{"formula": "CuP2MoSe6", "sg": "C2/c", "xc": "r²SCAN+rVV10", "formation enthalpy [eV/atom]": -0.2}
{"formula": "MgLa₃O", "sg": "No. 221", "xc": "DFT-HSE06", "remark": "doubtful: it includes the strain energy of another functional's geometry", "formation enthalpy [eV/atom]": -1.3}
{"formula": "Zr₂FeAs₂", "sg": "No. 194", "xc": "DFT-HSE06", "remark": "doubtful: it includes the strain energy of another functional's geometry", "formation enthalpy [eV/atom]": -0.8}
{"formula": "TiRuPtAl", "sg": "No. 119", "xc": "DFT-PBEsol", "formation enthalpy [eV/atom]": -0.9}
{"formula": "H₃S₂", "sg": "No. 1", "xc": "RPA@r²SCAN", "remark": "doubtful: it includes the strain energy of another functional's geometry", "formation enthalpy [eV/atom]": -0.2}
{"formula": "NbSn₃S₂Se₆", "sg": "No. 156", "xc": "r²SCAN+rVV10", "formation enthalpy [eV/atom]": -0.6}
{"formula": "LiHF2", "sg": "R-3m", "xc": "DFT (LDA)", "formation enthalpy [eV/atom]": -2.5, "expt.": "formation enthalpy -945.3 kJ/mol (298 K)"}
{"formula": "CdIn₂SnAs₃P", "sg": "No. 8", "case": "ordered, space group Cm, 50% unlike pairs", "xc": "DFT-PBEsol", "formation enthalpy [eV/atom]": -0.1}
{"formula": "MoPd₂Cu", "sg": "No. 69", "xc": "DFT-r2SCAN", "formation enthalpy [eV/atom]": 0.1}
{"formula": "Bi₆S₂Se₂Te₅", "sg": "No. 12", "xc": "r²SCAN+D3(BJ)", "formation enthalpy [eV/atom]": -0.3}
{"formula": "IrAgCu₂Co₄", "sg": "No. 156", "xc": "DFT-r2SCAN", "formation enthalpy [eV/atom]": 0.3}
{"formula": "FePt4PdP", "sg": "P4/mmm", "xc": "DFT-r2SCAN", "formation enthalpy [eV/atom]": -0.4}
{"formula": "Mg₂PbSnS₄", "sg": "No. 10", "xc": "PET-OMat-S (machine-learned potential)", "formation enthalpy [eV/atom]": -0.9}
{"formula": "Ag₂InBi₃", "sg": "No. 38", "xc": "PET-OMat-S (machine-learned potential)", "remark": "doubtful: it relaxed to a cell whose proportions differ from the given one's by over 8%", "formation enthalpy [eV/atom]": 0.1}
{"formula": "C₄H₁₁NO₂S", "sg": "No. 31", "xc": "SevenNet-0+D3(BJ) (machine-learned potential)", "formation enthalpy [eV/atom]": -0.4}
{"formula": "Ni₂Ru₃", "sg": "No. 71", "xc": "rev-vdW-DF2", "remark": "doubtful: it includes the strain energy of another functional's geometry", "formation enthalpy [eV/atom]": 0.1}